With DFT (r2SCAN), we obtain for Sr2Ca3Pd4 (space group P21/c) a resistivity times mean free path along worst axis of 37.1 ×10⁻¹⁶ Ω m².
With DFT (r2SCAN), we obtain for orthorhombic Zr4ON3 (space group Cmmm) a resistivity times mean free path along worst axis of 14.5 ×10⁻¹⁶ Ω m².
With DFT (r2SCAN), we obtain for tetragonal Ba2AgZn3Al4 (space group P-4m2) a resistivity times mean free path along worst axis of 22.6 ×10⁻¹⁶ Ω m².
With DFT (r2SCAN), we obtain for tetragonal ZnGaAl6 (space group P4/mmm) a resistivity times mean free path along worst axis of 6.53 ×10⁻¹⁶ Ω m².